First-principles data

1. (010) Sc8CoCu2 surface (No. 12), terminated by Sc8CoCu2 over Sc8CoCu2: DFT-r2SCAN out-of-plane displacement of outer cobalt atoms (positive away from the slab centre) -0.47 Å, out-of-plane displacement of outer copper atoms (positive away from the slab centre) -0.29 Å
2. PrCuAl3 (I4mm), (101) surface, ending in Pr over Al and Al: DFT-r2SCAN WF 2.37 eV
3. GeO (Pca21), C on O's site: r2SCAN+rVV10 with HSE06 band edges (remark: further charges may be stable) N_unpaired (q = -1) 1, N_unpaired (q = -2) 0.00
4. ferroelectric orthorhombic HfO2, Si-Mg pair (Si_Hf–Mg_Hf): DFT-r2SCAN (remark: some electrons of Mg_Hf–Si_Hf(-4) may be the host's own; Mg_Hf–Si_Hf(-4) may not be converged) complex binding energy (positive if bound) for Mg_Hf²⁻ + Si_Hf²⁻ ⇌ (Mg_Hf-Si_Hf)⁴⁻ -0.24 eV
5. wurtzite-stannite Ag2HgSnSe4, substitutional Sb impurity at the Sn site (Sb_Sn), optimal growth conditions for forming the defect: r2SCAN+rVV10 with HSE06 band edges (remark: further charges may be stable) defect formation energy E^f for a mid-gap Fermi level 0.39 eV
6. CdGeO3 ilmenite (R-3), (10-11) surface, ending in O over Ge, from the bulk band edges: DFT-r2SCAN ionisation energy 8.13 eV
7. (10-17) ilmenite ZnSnO3 surface, terminated by O over ZnO and SnO, from the bulk band edges: DFT-r2SCAN electron affinity (EA) 5.46 eV
8. (001) Os4Al13 surface (No. 12), terminated by Al over Al and Al: DFT-r2SCAN specific surface energy 1.66 J/m^2
9. (100) AgSnF5 surface (No. 15), terminated by F over F and AgSnF: DFT-r2SCAN out-of-plane displacement of outer fluorine atoms (positive away from the slab centre) 0.09 Å
10. HfZrO4 (No. 7), La-C pair (La_Zr–C_O), ordered alloy structure: DFT-r2SCAN (+/0) charge transition level above the VBM 2.28 eV, (0/-) charge transition level above the VBM 2.54 eV, (-/3-) charge transition level above the VBM 2.93 eV
11. Na2Ba2UO2S4 (No. 2), S antisite on the O site (S_O): DFT-HSE06 (2+/0) charge transition level above the VBM 0.59 eV, (2+/0) charge transition level below the CBM 1.97 eV
12. (110) LaAgIn2 surface (No. 63), terminated by La over Ag: DFT-r2SCAN out-of-plane displacement of outer lanthanum atoms (positive away from the slab centre) -0.26 Å
13. Sr3MgPtO6 (No. 167), self-trapped hole (STH): DFT-r2SCAN self-trapping energy EST 0.37 eV, energy level above the valence band maximum 1.07 eV, lattice distortion energy 0.70 eV
14. anti-CdI2-type Ti2O (No. 164), neutral Ti vacancy (V_Ti), titanium-rich environment: DFT-r2SCAN defect formation energy 2.86 eV
15. PtP2O6 (No. 53), O vacancy (V_O), Wyckoff 8i, x = 0.11, y = 0.26, z = 0.83, growth conditions giving the defect its lowest formation energy: r2SCAN with HSE06 band edges (remark: further charges may be stable) defect formation energy E^f for a mid-gap Fermi level 0.93 eV
16. (001) Cd2Sn2SbP3 surface (No. 5), terminated by half a layer of Sb over Cd, from the bulk band edges: DFT-HSE06 ionisation energy 4.72 eV